First-principles data

- MgCuZn2Se4 (space group I-42m): DFT (PBEsol) near-Fermi-level density of states (DOS, window half-width ≈ 0.4 eV) 0.541 states/eV per atom, Hill shear modulus 14.35 GPa, Hill-averaged Young's modulus 39.95 GPa, stiffness matrix element C11 70.05 GPa, stiffness matrix element C12 57.41 GPa, stiffness matrix element C13 56.21 GPa
- Al₃AsTe₂ (space group C2/m, no. 12): HISS near-Fermi-level density of states (DOS, window half-width ≈ 0.4 eV) 0.225 states/eV per atom